Calculated properties

Formula, Symmetry, Functional, Remark, Heat of formation [eV per atom]
trigonal IrPd₂Te₆, "P3̄1m, No. 162", vdW-DF2, doubtful: it includes the strain energy of another functional's geometry, -0.13
tetragonal RhCoAl₂, "P4/mmm, No. 123", PBEsol, -, -0.84
tetragonal Sr₂AlBiO₆, "I4/m, No. 87", HSE06, -, -2.27
tetragonal Hf₄FePt, "P4/mcc, No. 124", PET-OMat-S (machine-learned potential), -, -0.49
V4Cr5, I4/mmm, OFR2, doubtful: it includes the strain energy of another functional's geometry, -0.04
rhombohedral YBiO₃, "R3̄, No. 148", PBEsol, -, -2.45
InMnF3, C2/m, PBEsol, not the ground state; doubtful: it relaxed to a cell whose proportions differ from the given one's by over 8%, -1.95
monoclinic LaAgSeTe, "P2₁/c, No. 14", PET-OMat-S (machine-learned potential), -, -1.22
orthorhombic Mn₂Fe₄GeGa, "Amm2, No. 38", r2SCAN, doubtful: it includes the strain energy of another functional's geometry, 0.01
orthorhombic Ir₄CuAlGa₂, "Amm2, No. 38", PET-OMAD-S (machine-learned potential), -, -0.42
rhombohedral Y₃Au₂Al₇, "R3̄m, No. 166", MS-B86bl, -, -0.66
orthorhombic CuBSTe, "I2₁2₁2₁, No. 24", r2SCAN+D3(BJ), doubtful: it includes the strain energy of another functional's geometry, -0.12
orthorhombic Mg₅Zr₃Ta, "Imm2, No. 44", r2SCAN+rVV10, doubtful: it includes the strain energy of another functional's geometry, 0.07
GaAl7P7As, Cm, PET-OMAD-S (machine-learned potential), -, -0.53
monoclinic Hf₃SnO₈, "P2, No. 3", MACE-MPA-0 (machine-learned potential), -, -3.22
orthorhombic Nb₂CN, "Imm2, No. 44", PBEsol, -, -0.83